DFT results

polar orthorhombic (Pca21) HfO2 with Ca on 6.25% of the cation sites and Nb on 12.5% of the cation sites, stress-free, one quasi-random Hf26Nb4Ca2O64 cell, uniform polarization reversal with the polar and spacer layers swapping roles | r2SCAN+rVV10 (remark: not checked against measurements) | energy of the polarization-reversed state with respect to the starting state, for a fixed dopant arrangement 4.4 meV per formula unit | spontaneous polarisation along c, taken as half the switched charge 53.2 μC/cm2
polar orthorhombic (Pca21) ZrO2 with Al on 6.25% of the cation sites and Ta on 6.25% of the cation sites, (001) film at 0% biaxial strain, one quasi-random Zr28Al2Ta2O64 cell, uniform polarization reversal with the polar and spacer layers swapping roles | r2SCAN (remark: not checked against measurements) | energy of the polarization-reversed state with respect to the starting state, for a fixed dopant arrangement 8.5 meV per formula unit | spontaneous polarisation along c, taken as half the switched charge 43.2 μC/cm2
polar Pca2₁ phase of HfO2 with 6.25 cat.% La and compensating vacancies on 1.56% of O sites, (111) film at 0% biaxial strain, one quasi-random Hf30La2O63 cell, uniform polarization reversal with the polar and spacer layers swapping roles | PBEsol (remark: not checked against measurements) | energy of the polarization-reversed state with respect to the starting state, for a fixed dopant arrangement 27.6 meV per formula unit | spontaneous polarisation along c, taken as half the switched charge 47.4 μC/cm2
polar orthorhombic (Pca21) HfO2 with Y on 6.25% of the cation sites and Nb on 6.25% of the cation sites, (001) film at +2% biaxial strain, one quasi-random Hf28Y2Nb2O64 cell, uniform polarization reversal through the tetragonal structure | r2SCAN+rVV10 (remark: not checked against measurements; the tetragonal structure is no minimum here, so the path may pass by others) | energy of the polarization-reversed state with respect to the starting state, for a fixed dopant arrangement -2.9 meV per formula unit | spontaneous polarisation along c, taken as half the switched charge 45.6 μC/cm2
polar o-HfO2 co-doped on the cation sublattice with Sc (6.25%) and V (6.25%), stress-free, one quasi-random Hf28Sc2V2O64 cell, uniform polarization reversal with the polar and spacer layers swapping roles | r2SCAN+rVV10 (remark: not checked against measurements) | energy of the polarization-reversed state with respect to the starting state, for a fixed dopant arrangement -4.0 meV per formula unit | spontaneous polarisation along c, taken as half the switched charge 45.9 μC/cm2
polar Pca2₁ HfO2 with cation-site Sc and anion-site H fractions of 6.25% and 3.12% respectively, stress-free, one quasi-random Hf30Sc2O62H2 cell, uniform polarization reversal with the polar and spacer layers swapping roles | r2SCAN (remark: not checked against measurements) | energy of the polarization-reversed state with respect to the starting state, for a fixed dopant arrangement 19.3 meV per formula unit | spontaneous polarisation along c, taken as half the switched charge 50.4 μC/cm2
polar orthorhombic (Pca21) HfO2 with La on 6.25% of the cation sites and Nb on 6.25% of the cation sites, (001) film at +2% biaxial strain, one quasi-random Hf28La2Nb2O64 cell, uniform polarization reversal through the tetragonal structure | PBEsol (remark: not checked against measurements; the tetragonal structure is distorted) | energy of the polarization-reversed state with respect to the starting state, for a fixed dopant arrangement -5.2 meV per formula unit | spontaneous polarisation along c, taken as half the switched charge 43.8 μC/cm2
wurtzite Al0.67Sc0.33N with Ca on 8.33% of the cation sites and Hf on 8.33% of the cation sites, stress-free, one quasi-random Al24Sc16Hf4Ca4N48 cell, uniform polarization reversal through the layered hexagonal structure | LDA (remark: not checked against measurements) | energy of the polarization-reversed state with respect to the starting state, for a fixed dopant arrangement 7.5 meV per formula unit | spontaneous polarisation along c, taken as half the switched charge 64.7 μC/cm2